DFT results

Task: estimate the r2SCAN+rVV10 result for germanium(II) telluride (No. 166).
Answer: avg. Bader vol. (Ge) 19.6 Å^3 and avg. Bader vol. (Te) 37.3 Å^3

Q: What does r²SCAN give for Na2Ga2GeS6 (Fdd2)?
A: The Ga NQCC (absolute value) is 14.1 MHz, the Ga NQR frequency ν_NQR (highest line) is 7.51 MHz, the principal EFG component V_zz at the Ge site is -1.40 ×10²¹ V/m², the EFG asymmetry (Ge) is 0.22, the Ge NQCC (absolute value) is 6.63 MHz and the Ge NQR frequency ν_NQR (highest line) is 1.10 MHz.